First-principles data

- Li$_{2}$BeF$_{4}$ (space group R-3): r2SCAN+rVV10 net magnetization 0.00 μB/atom
- Cs$_{2}$Au$_{2}$Sn (space group I4$_{1}$/amd): r2SCAN meta-GGA net magnetization 0.00 μB/atom
- LiFe2Ga4 (space group P4/mmm): r2SCAN meta-GGA net magnetization 0.00 μB/atom
- Fe$_{2}$O$_{3}$ (space group Pmma): r2SCAN+U net magnetization 0.00 μB/atom; vs measured: Fe2O3 (γ, spinel with vacant octahedral sites, Fd-3m): saturation moment per atom = 0.495 μB (per Fe8/3O4 formula unit)
- FeGe$_{2}$ (space group Fm-3m): r2SCAN meta-GGA net magnetization 0.00 μB/atom
- YNiTiS$_{5}$ (space group P3): r2SCAN+rVV10 (remark: the magnetic order is undecided) net magnetization 0.03 μB/atom
- GaCrGeS$_{5}$ (space group P2/c): r2SCAN+rVV10 (remark: the magnetic order is undecided) net magnetization 0.19 μB/atom
- AlCrO4F (space group Pnna): r2SCAN+rVV10 net magnetization 0.00 μB/atom
- Mg$_{5}$Ni$_{2}$O$_{8}$ (space group I4/mmm): r2SCAN+U net magnetization 0.23 μB/atom
- NbVMn$_{4}$ (space group P1): r2SCAN meta-GGA (remark: the magnetic order is undecided) net magnetization 0.16 μB/atom
- K2NaMnH6 (space group P-3m1): r2SCAN meta-GGA (remark: the magnetic order is undecided) net magnetization 0.00 μB/atom
- V$_{2}$CrAl (space group F-43m): r2SCAN meta-GGA net magnetization 0.25 μB/atom